{"formula": "4H-SiC", "case": "complex of a magnesium-on-silicon substitution and a vanadium-on-silicon substitution, 4H polytype, charge -1, Cs symmetry, local vibrational mode: the 2nd highest of 5, mostly of atoms other than the defect's Mg, in a phonon gap", "xc": "PBEsol at r²SCAN's lattice", "remark": "its lab check passed, but had no case like this; the structure may be metastable in r2SCAN", "vibrational frequency in the harmonic approximation [1/cm]": 700}
{"formula": "2H-MoS2 (space group P63/mmc) doped with 2.3×10²¹ cm⁻³ antimony occupying 6.25% of the sulfur sites", "case": "layered bulk crystal, periodic neutral dopants, pristine r2SCAN+rVV10 cell, no SOC", "xc": "r²SCAN on r²SCAN+rVV10 geometries", "remark": "not checked against measurements; its carriers are neither clearly free nor bound", "total spin moment per impurity [μ_B]": 0.71, "local spin moment m_Sb [μ_B]": 0.16, "magnetic moment on the neighbours of Sb [μ_B]": 0.23}